First-principles data

Formula  Symmetry  Case  Method  Remark  Result
PtGe2  Pnnm  (010) surface, 6.3 Å film  rSCAN  -  near-Fermi-level density of states (DOS, window half-width ≈ 0.2 eV) 0.470 states/eV per atom
L10 FeNi(110) slab  P4/mmm  5.2-Å-thick slab  AM05  -  near-Fermi-level density of states (DOS, window half-width ≈ 0.2 eV) 1.010 states/eV per atom; spin polarization near EF -61.37 %; highest spin magnetic moment among all atomic sites 2.943 Bohr magnetons
rhombohedral YCl  R3̄m  -  r2SCAN+rVV10  -  near-Fermi-level density of states (DOS, window half-width ≈ 0.2 eV) 1.807 states/eV per atom; mean carrier speed at the Fermi energy 0.964 10⁵ m/s
face-centered cubic Ru(001) slab  -  3.8-Å-thick slab  DFT-PBEsol  -  near-Fermi-level density of states (DOS, window half-width ≈ 0.2 eV) 1.859 states/eV per atom
orthorhombic ordered Ta₀.₅Nb₀.₅N(100) slab  Imm2  4.4-Å-thick slab  WC  -  near-Fermi-level density of states (DOS, window half-width ≈ 0.2 eV) 0.795 states/eV per atom
SrSnP  P4/nmm  (100) surface, 10.8 Å film  DFT-r2SCAN  doubtful: the average over energy may be far from the value at the Fermi level itself, and can even change the other way  near-Fermi-level density of states (DOS, window half-width ≈ 0.2 eV) 0.320 states/eV per atom
LaSe  -  (001) slab, film thickness ~9 Å  LDA+SOC  -  near-Fermi-level density of states (DOS, window half-width ≈ 0.2 eV) 0.514 states/eV per atom
GaP  -  (110) film, about 10 Å thick, with Sb for the outermost P  DFT-PBEsol  doubtful  near-Fermi-level density of states (DOS, window half-width ≈ 0.2 eV) 0.062 states/eV per atom